Computed values

r2SCAN + harmonic transition-state theory run on TaC [Fm-3m, #225], migration of the S interstitial, ground state S on a C site with the C atom pushed out, 1 bar each of H2S and H2, dilute limit, no compound formation (remark: not checked against measurements; the small cell strains the interstitial, raising its energy; the small cell strains the saddle, raising its energy) finished: log10 permeability in atoms/(m·s) at 100 °C = -118.5, log10 permeability in atoms/(m·s) at 400 °C = -56.9, log10 permeability in atoms/(m·s) at 800 °C = -28.3
RPBE + harmonic transition-state theory on rescaled r2SCAN geometries and vibrations run on Al3Ti [I4/mmm, #139], migration of the Ar interstitial, ground state Ar_Al with the Al atom pushed out, fast direction lying in (001), p(Ar) = 1 bar, infinite dilution, compound formation suppressed (remark: not checked against measurements; the lowest interstitial has a host atom off its site, which may take a high barrier to reach; in the undisturbed crystal it would dissolve less, bind to vacancies much more strongly and perhaps move faster; one saddle of the network is mostly a move of host atoms, with an assumed prefactor; reaching this path from the most stable site may cost more) finished: log10 permeability in atoms/(m·s) at 100 °C = -114.9, log10 permeability in atoms/(m·s) at 400 °C = -56.7, log10 permeability in atoms/(m·s) at 800 °C = -29.6